First-principles data

| formula | case | functional | remark | CBM depth below vacuum [eV] |
|---|---|---|---|---|
| ZrTe2O8 | isolated sheet | RPBE | - | 5.69 |
| GeBi2Te4 | isolated sheet | SCAN | - | 4.21 |
| Sn2GeCdO4 | isolated sheet, constrained to the Sn2GeZnO4 lattice | HSE06@PBE | doubtful | 3.01 |
| BiNbS2Se2 | isolated sheet | PBEsol | - | 5.27 |
| HfTiS4 | sheet, +3% biaxial strain in its plane | PBE | - | 5.66 |
| ordered MoS1.5Se0.5 | isolated sheet, +1% in-plane biaxial strain | LDA | doubtful | 4.24 |
| Cd2SSe | sheet | PBE0@PBE | doubtful | 3.98 |
| HfZrS2Se2 | isolated sheet, +1% in-plane biaxial strain | WC | - | 5.44 |
| YSb3Te6 | isolated sheet, constrained to the BiSb3Te6 lattice | BLYP | doubtful | 4.03 |
| MoSSe | isolated sheet, εyy = +2%, other strain components zero, y in-plane and ⊥ shortest lattice vector | PBEsol | doubtful | 4.51 |
| WMoS4 | sheet, +6% uniaxial strain in its plane, at right angles to a shortest lattice vector, other dimensions held | HSE06@PBE | - | 4.11 |
| WMoS3Se | isolated sheet | PBEsol | doubtful | 4.06 |
| ordered TiS0.5Se1.5 | isolated sheet, constrained to the Sn2SSe3 lattice | LDA | - | 5.55 |
| HfSn2SSe5 | isolated sheet | r2SCAN | - | 5.56 |
| CaPb3I8 | sheet | PBE | - | 3.73 |
| In4TeSe2S | isolated sheet | r2SCAN | doubtful | 4.14 |
| CsF | isolated sheet, constrained to the TlF lattice | PBEsol | - | 0.65 |
| ZrS2 | isolated sheet | MS2 | - | 5.24 |
| GeSnSSe3 | isolated sheet | HSEsol | doubtful | 5.40 |
| ScSbSeTe2 | sheet | r2SCAN | doubtful | 4.10 |
| CuGaBr4 | sheet | HSE06 | - | 4.58 |
| BiInS3 | isolated sheet | HSE06+D4 | doubtful | 4.50 |
| ScTeCl | isolated sheet, uniaxial Δa/a0 = +2% at fixed transverse dimensions, with a the shortest lattice vector | HSEsol | - | 4.63 |
| TiPt2S2Se4 | isolated sheet, -1% uniaxial strain along the shortest lattice vector | PBEsol | doubtful | 4.92 |
| GeS | isolated sheet, constrained to the GeSe lattice | PBE0@PBE | - | 3.02 |
| BiGe2SbS5 | isolated sheet, constrained to the InGe2SbS5 lattice | SCAN | doubtful | 4.65 |
| SnSSe | isolated sheet | r2SCAN | doubtful | 5.42 |
| ordered Ge0.5Sn0.5Se2 | isolated sheet, +1.6% in-plane biaxial strain | LDA | - | 5.78 |
| Cd3ICl5 | isolated sheet | PBEsol | doubtful | 3.63 |
| Sn2S3Se | sheet, +3% biaxial strain in its plane | HSE06@PBE | doubtful | 5.03 |
| Hf2ZrTiN4Br4 | isolated sheet, +1.5% in-plane biaxial strain | r2SCAN | doubtful | 5.11 |
| CdSn3O4 | sheet | PW91 | doubtful | 3.51 |